Simulation summary

## ordered Sn0.6Ge0.4 [P4/mbm], uniaxial strain ε = -0.5% along [110]
GFN1-xTB (tight binding) results
V/N: 18.5 Å³ per atom